Q: What does r2SCAN give for a Ga atom (bonded to 4 O; 3.82 Å from the defect) at interstitial H (charge +1; as a hydroxyl; nearest metals Ga at 2.4 Å, Zn at 2.6 Å, Ga at 2.6 Å, In at 2.7 Å and In at 2.7 Å) in amorphous InGaZnO4 (cooled at 270 K/ps) (remark: such values missed their lab check; a learned potential made the glass)?
A: The gallium-71 quadrupolar coupling C_Q is 15.5 MHz and the quadrupole asymmetry parameter η is 0.64.